Simulation summary

With DFT (PBEsol), we obtain for B3N2P (P3m1) an elastic constant C$_{33}$ of 668.3 GPa, an elastic constant C$_{44}$ of 179.4 GPa, a polycrystalline Poisson's ratio ν (Hill average) of 0.201, a Vickers hardness predicted by an empirical model of 28.51 GPa, a longitudinal wave velocity of the polycrystalline aggregate of 12.34 km s⁻¹ and a transverse sound velocity v$_{t}$ of the polycrystalline aggregate of 7.550 km s⁻¹. Calculations on CuAuSn (I4mm) with hybrid DFT (HSE06) yield an elastic constant C$_{33}$ of 236.2 GPa, an elastic constant C$_{44}$ of 36.90 GPa and a polycrystalline Poisson's ratio ν (Hill average) of 0.402. With DFT (PBEsol), we obtain for ordered Cd$_{0.8}$Hg$_{0.2}$Se (I$\bar{4}$) an elastic constant C$_{33}$ of 63.32 GPa, an elastic constant C$_{44}$ of 22.30 GPa, a polycrystalline Poisson's ratio ν (Hill average) of 0.366, a longitudinal wave velocity of the polycrystalline aggregate of 3.428 km s⁻¹, a transverse sound velocity v$_{t}$ of the polycrystalline aggregate of 1.574 km s⁻¹ and a θ$_{D}$ from the mean sound velocity of 173.4 K. With DFT (LDA), we obtain for Na$_{2}$ZnO$_{2}$ (I4/mmm) an elastic constant C$_{33}$ of 211.6 GPa, an elastic constant C$_{44}$ of 9.19 GPa, a polycrystalline Poisson's ratio ν (Hill average) of 0.327, a longitudinal wave velocity of the polycrystalline aggregate of 5.179 km s⁻¹, a transverse sound velocity v$_{t}$ of the polycrystalline aggregate of 2.626 km s⁻¹ and a θ$_{D}$ from the mean sound velocity of 370.1 K.